Q: What does rVV10 give for PbHgSeTe (P-6m2) (remark: without LO-TO splitting)?
A: The highest zone-center phonon frequency is 145 cm-1.

Q: What does DFT (r2SCAN) give for CoNi3Cu2 (P3m1) (remark: without LO-TO splitting)?
A: The highest zone-center phonon frequency is 295 cm-1.